DFT results

Compound; System; Functional; Remark; Result
gas-phase reaction Ge2H6 + NH3 → GeH2(GeH3)(NH2) + H2; -; PBE0-D3(BJ); "not checked against measurements; the barrier from the reactants' complex may be much higher"; "apparent enthalpy barrier of the single step at 298 K, relative to infinitely separated reactants 185.7 kJ mol⁻¹; entropy of the transition state relative to the separated reactants at 298 K and 1 bar, single step -134 J/(mol K)"
gas-phase abstraction Pt(CH3)2(cod) + CH3 → Pt(cyclo[CH2CH2CHCHCH2CHCHCH])(CH3)2 + CH4; cod: 1,5-cyclooctadiene; PBE0-D3(BJ)//ωB97X-D3(BJ); the same calculation in ωB97M-V missed its lab check on activation energies; doublet TS enthalpy relative to isolated reactants (T = 298 K) 17.5 kJ mol⁻¹
gas-phase reaction Y(iPr)3 → YH(iPr)2 + propene; -; r²SCAN-D4//PBE0-D3(BJ); "not checked against measurements; the saddle lies below the separated products"; one-step enthalpy of the transition state relative to the reactants at 298 K 49.8 kJ mol⁻¹
gas-phase reaction PbEt4 → PbHEt3 + C2H4; -; r²SCAN-D4//ωB97M-V; not checked against measurements; one-step enthalpy of the transition state relative to the reactants at 298 K 244.7 kJ mol⁻¹
gas-phase protolysis CoCp(CO)2 + HCl → CoCl(CO)2 + CpH; -; ωB97M-V//ωB97X-D3(BJ); this method missed its lab check on activation energies; 298 K activation enthalpy for the triplet channel measured from the separated-reactant asymptote 51.3 kJ mol⁻¹
the gas-phase reaction Zn(OMe)2 + H2S → Zn(OMe)(SH) + MeOH; -; ωB97M(2)//PBE0-D3(BJ); "not checked against measurements; the reactants first form a complex; the barrier from the reactants' complex may be much higher"; apparent enthalpy barrier of the single step at 298 K, relative to infinitely separated reactants -17.3 kJ mol⁻¹
the gas-phase ligand exchange Cu(dmap)2 + Si2H6 → CuH(dmap) + CH3N(CH3)CH2CH(CH3)OSiH2SiH3; dmap: 1-dimethylamino-2-propoxide; PW6B95-D3(BJ)//ωB97X-D3(BJ); "not checked against measurements; the saddle lies below the separated products"; doublet TS enthalpy relative to isolated reactants (T = 298 K) 10.6 kJ mol⁻¹
gas-phase reaction Ta(nBu)Cl4 → TaHCl4 + C4H8; C4H8: 1-butene; ωB97M-V//PBE0-D3(BJ); "not checked against measurements; the saddle lies below the separated products"; "one-step enthalpy of the transition state relative to the reactants at 298 K 83.2 kJ mol⁻¹; single-step Gibbs free energy barrier at 298 K and 1 bar 87 kJ mol⁻¹; single-step Gibbs free energy barrier at 500 K and 1 bar 88 kJ mol⁻¹; single-step Gibbs free energy barrier at 700 K and 1 bar 89 kJ mol⁻¹"